First-principles data

Crystal	Case	Theory	Shortest nonbonded distance from adsorbate F to surface B [Å]	Largest change in S-F bond length on adsorption [Å]
SF6 adsorbed on a free-standing hexagonal BN monolayer	non-dissociative adsorption, θ = 0.74 nm⁻²	r²SCAN+rVV10	3.12	-0.001